First-principles data

amorphous mixed oxide of indium, gallium and zinc in the atomic proportions 10:1:1, O atom (bonded to 4 In; 3.35 Å from the defect) at an O vacancy holding one H (charge +1; as H on metal; the missing O was bonded to 3 In and 1 Ga; nearest metals Ga at 1.9 Å, In at 2.3 Å, In at 2.5 Å, In at 2.8 Å and In at 3.5 Å) | r2SCAN (remark: such values missed their lab check; a learned potential made the glass; the sign means little, as η is near 1) | ¹⁷O quadrupole coupling constant (C_Q) -2.58 MHz | quadrupolar asymmetry parameter η_Q 0.94
amorphous mixed oxide of indium, gallium and zinc in the atomic proportions 4:1:1, O atom (bonded to 1 In and 2 Ga at 1.83 to 2.12 Å), defect-free, melt-quenched sample 5 | r2SCAN (remark: such values missed their lab check; a learned potential made the glass) | ¹⁷O quadrupole coupling constant (C_Q) 3.88 MHz | quadrupolar asymmetry parameter η_Q 0.84
amorphous mixed oxide of indium, gallium and zinc in the atomic proportions 3:2:1, O atom (bonded to 3 In and 1 Zn; 3.13 Å from the defect) at interstitial H (charge +1; as a hydroxyl; nearest metals Ga at 2.3 Å, Zn at 2.5 Å, Ga at 2.7 Å, In at 2.7 Å and Ga at 3.0 Å) | LAK on r2SCAN geometries (remark: such values missed their lab check; a learned potential made the glass) | ¹⁷O quadrupole coupling constant (C_Q) 2.12 MHz
amorphous InGaO_x (In/Ga = 1/2), O atom (bonded to 1 In and 2 Ga; 3.14 Å from the defect) at an O vacancy holding one H (charge -1; as H on metal; the missing O was bonded to 1 In and 3 Ga; nearest metals Ga at 1.4 Å, Ga at 2.0 Å, Ga at 2.3 Å, In at 3.1 Å and Ga at 3.3 Å) | r2SCAN (remark: such values missed their lab check; a learned potential made the glass; metals trap two of the electrons, and in HSE06 such forms are almost never as stable as charge +1) | ¹⁷O quadrupole coupling constant (C_Q) -3.76 MHz | quadrupolar asymmetry parameter η_Q 0.85
amorphous mixed oxide of indium, gallium and zinc in the atomic proportions 2:1:3, O atom (bonded to 1 In, 1 Ga and 1 Zn; to 1 In, 1 Ga and 2 Zn without the defect; 3.71 Å from the defect) at an O vacancy (charge 0; the missing O was bonded to 1 In, 1 Ga and 2 Zn; nearest metals Zn at 1.6 Å, Zn at 1.6 Å, In at 2.0 Å, Ga at 2.3 Å and Zn at 3.3 Å) | LAK on r2SCAN geometries (remark: such values missed their lab check; a learned potential made the glass) | ¹⁷O quadrupole coupling constant (C_Q) 2.56 MHz
amorphous InGaO_x (In/Ga = 2/1), O atom (bonded to 3 In and 1 Ga; 3.09 Å from the defect) (the lower in coupling of 2 such) at an O vacancy holding one H (charge +1; as H on metal; the missing O was bonded to 2 In and 1 Ga; nearest metals Ga at 1.9 Å, In at 2.1 Å, In at 2.7 Å, In at 3.3 Å and In at 3.5 Å) | HSE06 on r2SCAN geometries (remark: such values missed their lab check; a learned potential made the glass) | ¹⁷O quadrupole coupling constant (C_Q) 2.34 MHz
amorphous GaZnO_x (Ga/Zn = 1/1), O atom (bonded to 2 Ga and 2 Zn; 3.12 Å from the defect) at an O vacancy holding two H (charge 0; as two H on metals; the missing O was bonded to 1 Ga and 2 Zn; nearest metals Ga at 1.8 Å, Zn at 2.0 Å, Zn at 2.1 Å, Zn at 2.8 Å and Zn at 3.7 Å) | r2SCAN (remark: such values missed their lab check; a learned potential made the glass) | ¹⁷O quadrupole coupling constant (C_Q) -2.42 MHz | quadrupolar asymmetry parameter η_Q 0.79
amorphous InZnO_x (In/Zn = 1/5), O atom (bonded to 1 In and 3 Zn; to 1 In and 4 Zn without the defect; 2.29 Å from the defect) at an O vacancy (charge +2; the missing O was bonded to 4 Zn; nearest metals Zn at 1.9 Å, Zn at 1.9 Å, Zn at 2.1 Å, Zn at 2.3 Å and Zn at 3.4 Å) | HSE06 on r2SCAN geometries (remark: such values missed their lab check; a learned potential made the glass; includes a lasting rearrangement of the glass; the sign means little, as η is near 1) | ¹⁷O quadrupole coupling constant (C_Q) -2.87 MHz
amorphous mixed oxide of indium, gallium and zinc in the atomic proportions 1:4:1, O atom (bonded to 1 In and 2 Ga; 2.53 Å from the defect) at an O vacancy (charge +2; the missing O was bonded to 2 Ga and 1 Zn; nearest metals Ga at 2.0 Å, Ga at 2.3 Å, Ga at 2.6 Å, Zn at 2.7 Å and In at 3.4 Å) | HSE06 on r2SCAN geometries (remark: such values missed their lab check; a learned potential made the glass; includes a lasting rearrangement of the glass) | ¹⁷O quadrupole coupling constant (C_Q) 4.95 MHz
amorphous In-Ga oxide (In:Ga = 3:1), O atom (neighbours Ga at 1.86 Å (which has 3 O), In at 2.06 Å (5 O), In at 2.21 Å (5 O); 2.45 Å from the defect) at an O vacancy holding one H (charge -1; as H on metal; the missing O was bonded to 2 In and 2 Ga; nearest metals Ga at 1.8 Å, In at 2.3 Å, In at 2.6 Å, Ga at 3.4 Å and Ga at 3.5 Å) | HSE06 on r2SCAN geometries (remark: such values missed their lab check; a learned potential made the glass; the structure isn't a minimum in HSE06; it may ionize in a larger cell; metals trap two of the electrons, and in HSE06 such forms are almost never as stable as charge +1; includes a lasting rearrangement of the glass) | ¹⁷O quadrupole coupling constant (C_Q) 6.35 MHz | quadrupolar asymmetry parameter η_Q 0.25
InGaZnO4 (amorphous), O atom (bonded to 2 In, 1 Ga and 1 Zn; to 3 In and 1 Zn without the defect; 3.80 Å from the defect) at an O vacancy with one H 3.5 Å away (charge -1; as H on metal; the missing O was bonded to 3 In and 1 Zn; the metals nearest to the vacant site are Zn at 1.5 Å, Zn at 1.7 Å, Zn at 1.8 Å, Zn at 2.4 Å and Zn at 3.2 Å) | r2SCAN (remark: such values missed their lab check; a learned potential made the glass; metals trap two of the electrons, and in HSE06 such forms are almost never as stable as charge +1; includes a lasting rearrangement of the glass) | ¹⁷O quadrupole coupling constant (C_Q) 2.40 MHz | quadrupolar asymmetry parameter η_Q 0.30
amorphous In-Ga oxide (In:Ga = 1:5), O atom (bonded to 1 In and 2 Ga; 2.77 Å from the defect) at an O vacancy (charge +2; the missing O was bonded to 1 In and 2 Ga; nearest metals Ga at 2.5 Å, In at 2.7 Å, In at 3.4 Å, Ga at 3.6 Å and Ga at 3.7 Å) | r2SCAN (remark: such values missed their lab check; a learned potential made the glass; includes a lasting rearrangement of the glass) | ¹⁷O quadrupole coupling constant (C_Q) 6.32 MHz | quadrupolar asymmetry parameter η_Q 0.27
amorphous GaZnO_x (Ga/Zn = 5/1), O atom (bonded to 3 Ga and 1 Zn at 1.88 to 2.35 Å), defect-free, melt-quenched sample 7 | r2SCAN (remark: such values missed their lab check; a learned potential made the glass) | ¹⁷O quadrupole coupling constant (C_Q) 4.23 MHz | quadrupolar asymmetry parameter η_Q 0.40
amorphous GaZnO_x (Ga/Zn = 1/2), O atom (bonded to 3 Zn; 3.18 Å from the defect) at an O vacancy with one H 2.4 Å away (charge -1; as H on metal; the missing O was bonded to 1 Ga and 3 Zn; the metals nearest to the vacant site are Zn at 1.6 Å, Ga at 1.8 Å, Zn at 2.0 Å, Zn at 2.5 Å and Zn at 3.5 Å) | r2SCAN (remark: such values missed their lab check; a learned potential made the glass; metals trap two of the electrons, and in HSE06 such forms are almost never as stable as charge +1) | ¹⁷O quadrupole coupling constant (C_Q) 4.89 MHz | quadrupolar asymmetry parameter η_Q 0.28
amorphous GaZnO_x (Ga/Zn = 2/1), O atom (bonded to 2 Ga and 1 Zn; 3.28 Å from the defect) at an O vacancy holding two H (charge 0; as two H on metals; the missing O was bonded to 2 Ga and 1 Zn; nearest metals Ga at 1.7 Å, Zn at 1.8 Å, Ga at 2.1 Å, Ga at 3.0 Å and Ga at 3.3 Å) | LAK on r2SCAN geometries (remark: such values missed their lab check; a learned potential made the glass) | ¹⁷O quadrupole coupling constant (C_Q) -4.09 MHz
amorphous mixed oxide of indium, gallium and zinc in the atomic proportions 1:3:6, O atom (bonded to 2 Ga and 2 Zn; to 1 Ga and 2 Zn without the defect; 3.23 Å from the defect) at an O vacancy (charge 0; the missing O was bonded to 1 Ga and 2 Zn; nearest metals Zn at 1.3 Å, Ga at 1.6 Å, Ga at 2.8 Å, Zn at 2.9 Å and Zn at 3.4 Å) | LAK on r2SCAN geometries (remark: such values missed their lab check; a learned potential made the glass) | ¹⁷O quadrupole coupling constant (C_Q) 2.49 MHz
amorphous InZnO_x (In/Zn = 1/2), O atom (bonded to 4 Zn; 3.21 Å from the defect) at an O vacancy holding one H (charge +1; as H on metal; the missing O was bonded to 4 Zn; nearest metals Zn at 1.9 Å, Zn at 1.9 Å, Zn at 2.4 Å, Zn at 3.1 Å and Zn at 3.2 Å) | r2SCAN (remark: such values missed their lab check; a learned potential made the glass; the sign means little, as η is near 1) | ¹⁷O quadrupole coupling constant (C_Q) 2.08 MHz | quadrupolar asymmetry parameter η_Q 0.98
amorphous InZnO_x (In/Zn = 5/1), O atom (bonded to 4 In at 2.16 to 2.29 Å), defect-free, melt-quenched sample 6 | r2SCAN (remark: such values missed their lab check; a learned potential made the glass; the sign means little, as η is near 1) | ¹⁷O quadrupole coupling constant (C_Q) 3.17 MHz | quadrupolar asymmetry parameter η_Q 0.95
amorphous mixed oxide of indium, gallium and zinc in the atomic proportions 1:1:2, O atom (bonded to 1 In, 1 Ga and 1 Zn; 3.84 Å from the defect) at an O vacancy holding one H (charge -1; as H on metal; the missing O was bonded to 1 In, 1 Ga and 2 Zn; nearest metals In at 1.6 Å, Ga at 1.6 Å, Zn at 2.5 Å, Ga at 2.9 Å and Zn at 2.9 Å) | LAK on r2SCAN geometries (remark: such values missed their lab check; a learned potential made the glass; metals trap two of the electrons, and in HSE06 such forms are almost never as stable as charge +1) | ¹⁷O quadrupole coupling constant (C_Q) 4.44 MHz
amorphous mixed oxide of indium, gallium and zinc in the atomic proportions 3:1:1, O atom (bonded to 2 In and 1 Zn; 2.40 Å from the defect) at an O vacancy holding one H (charge -1; as H on metal; the missing O was bonded to 2 In and 2 Zn; nearest metals Zn at 1.7 Å, In at 1.9 Å, Zn at 2.2 Å, In at 2.4 Å and Zn at 3.3 Å) | HSE06 on r2SCAN geometries (remark: such values missed their lab check; a learned potential made the glass; it may ionize in a larger cell; metals trap two of the electrons, and in HSE06 such forms are almost never as stable as charge +1) | ¹⁷O quadrupole coupling constant (C_Q) 5.37 MHz
amorphous GaZnO_x (Ga/Zn = 1/5), O atom (bonded to 4 Zn; 3.51 Å from the defect) at interstitial H (charge -1; as a hydroxyl; nearest metals Zn at 2.4 Å, Ga at 2.4 Å, Zn at 2.5 Å, Zn at 2.7 Å and Zn at 2.7 Å) | HSE06 on r2SCAN geometries (remark: such values missed their lab check; a learned potential made the glass; metals trap two of the electrons, and in HSE06 such forms are almost never as stable as charge +1; includes a lasting rearrangement of the glass) | ¹⁷O quadrupole coupling constant (C_Q) -1.98 MHz
amorphous mixed oxide of indium, gallium and zinc in the atomic proportions 2:3:1, O atom (bonded to 2 In and 1 Ga; 3.86 Å from the defect) at an O vacancy holding two H (charge 0; as two H on metals; the missing O was bonded to 1 In and 2 Ga; nearest metals Ga at 1.8 Å, In at 2.2 Å, Ga at 2.4 Å, Ga at 3.4 Å and Ga at 3.8 Å) | LAK on r2SCAN geometries (remark: such values missed their lab check; a learned potential made the glass) | ¹⁷O quadrupole coupling constant (C_Q) 4.60 MHz
amorphous InZnO_x (In/Zn = 1/3), O atom (bonded to 1 In and 3 Zn; 3.43 Å from the defect) at an O vacancy (charge +2; the missing O was bonded to 4 Zn; nearest metals Zn at 1.8 Å, Zn at 1.9 Å, Zn at 2.0 Å, Zn at 2.1 Å and Zn at 3.0 Å) | r2SCAN (remark: such values missed their lab check; a learned potential made the glass; the sign means little, as η is near 1) | ¹⁷O quadrupole coupling constant (C_Q) -2.28 MHz | quadrupolar asymmetry parameter η_Q 0.99
amorphous mixed oxide of indium, gallium and zinc in the atomic proportions 1:2:1, O atom (bonded to 2 In, 1 Ga and 1 Zn; 2.96 Å from the defect) at an O vacancy with one H 3.9 Å away (charge -1; as H on metal; the missing O was bonded to 1 In and 2 Ga; the metals nearest to the vacant site are In at 1.4 Å, Ga at 1.7 Å, Zn at 2.2 Å, Ga at 2.8 Å and Zn at 3.6 Å) | HSE06 on r2SCAN geometries (remark: such values missed their lab check; a learned potential made the glass; metals trap two of the electrons, and in HSE06 such forms are almost never as stable as charge +1; the sign means little, as η is near 1) | ¹⁷O quadrupole coupling constant (C_Q) -2.51 MHz
amorphous InZnO_x (In/Zn = 2/1), O atom (bonded to 2 In and 1 Zn; 3.46 Å from the defect) at an O vacancy (charge +2; the missing O was bonded to 4 In; nearest metals In at 2.4 Å, In at 2.5 Å, In at 2.5 Å, In at 2.7 Å and Zn at 3.5 Å) | HSE06 on r2SCAN geometries (remark: such values missed their lab check; a learned potential made the glass) | ¹⁷O quadrupole coupling constant (C_Q) 5.52 MHz
amorphous mixed oxide of indium, gallium and zinc in the atomic proportions 5:1:6, O atom (bonded to 2 In and 1 Ga; 3.46 Å from the defect) at an O vacancy holding two H (charge 0; as one H on metal and a hydroxyl; the missing O was bonded to 2 In and 1 Ga; nearest metals Ga at 1.9 Å, In at 2.3 Å, In at 2.5 Å, Zn at 3.2 Å and Zn at 3.8 Å) | r2SCAN (remark: such values missed their lab check; a learned potential made the glass; it may ionize in a larger cell) | ¹⁷O quadrupole coupling constant (C_Q) 5.74 MHz | quadrupolar asymmetry parameter η_Q 0.07
amorphous Ga2O3, O atom (bonded to 3 Ga; 3.88 Å from the defect) at interstitial H (charge -1; as a hydroxyl; nearest metals Ga at 2.5 Å, Ga at 2.6 Å, Ga at 2.9 Å, Ga at 3.2 Å and Ga at 3.2 Å) | HSE06 on r2SCAN geometries (remark: such values missed their lab check; a learned potential made the glass; it may ionize in a larger cell; metals trap two of the electrons) | ¹⁷O quadrupole coupling constant (C_Q) 3.95 MHz